Computed values

1. baddeleyite-type HfO2, vanadium atom occupying a Hf lattice site, net magnetization 0 μB (q = +1), 1 μB (q = 0): HSE06 (remark: the host also self-traps holes; such barriers missed their lab check, and real ones can be far lower) classical hole-capture energy barrier from the crossing of the configuration-coordinate curves, initial charge 0 0.13 eV, hole capture barrier from Marcus theory (initial charge state 0) 0.05 eV
2. beta-Si3N4, complex formed by a H interstitial defect and a C atom occupying a Si lattice site (H(i)–C(Si)), net magnetization 1 μB (q = 0), 0 μB (q = -1), metastable geometry for q = -1: r²SCAN (remark: one charge is never the lowest (negative U); it has rearranged away from the named sites; from an extrapolated curve; such barriers missed their lab check, and real ones can be far lower) classical hole-capture energy barrier from the crossing of the configuration-coordinate curves, initial charge -1 0.50 eV
3. 4H-SiC, Rh interstitial defect (Rh(i)), net magnetization 1 μB (q = +2), 2 μB (q = +1): r²SCAN (remark: the spin is unsure; the carrier changes its orbital on the way; from an extrapolated curve; such barriers missed their lab check, and real ones can be far lower) classical hole-capture energy barrier from the crossing of the configuration-coordinate curves, initial charge +1 0.08 eV